When double perovskite Sr2LaBiO6 is calculated with r2SCAN+rVV10, the calculated band gap E_g is 2.54 eV. We ran HSE on ZnAlSbTe (Pmn21) and found that its calculated band gap E_g is 2.11 eV. When Nb6PdGa (Pm-3) is calculated with r²SCAN, the calculated band gap E_g is 0.00 eV. We ran HSE on CaBi4O9 (Cmc21) and found that its calculated band gap E_g is 1.06 eV.